Formula & Space group & Method & Remark & Energy of mixing from Ga2S2Te and In2S2Te in the I41md structure [meV/atom] \\
\hline
InGaS$_{2}$Te & No. 9 & HSE & doubtful: it includes the strain energy of another functional's geometry & 0.357 \\